DFT results

Na2NiO3 in C2/m (constrained to the Na2PdO3 lattice) was studied in PBEsol, where its K_0 equals 69 GPa.
Ti3Ni4 in I4/mmm (constrained to the Ti3Pd4 lattice) was studied in PBEsol, where its K_0 equals 55 GPa.
Within LDA, CsCaP in P4/nmm is found to have a K_0 of 28 GPa.
V2CrMn in P4/mmm was studied in LDA, where its K_0 equals 273 GPa.
Hf3TiO8 in Pm-3m was studied in r2SCAN+D3(BJ), where its K_0 equals 279 GPa.
Within PET-MAD-S 1.6 (machine-learned potential), CdPt4PdSb in P4/mmm is found to have a K_0 of 164 GPa.
SrPtAl2 in P21/m was studied in r²SCAN, where its K_0 equals 65 GPa.
SrAuIn in Pnma was studied in r²SCAN, where its K_0 equals 55 GPa.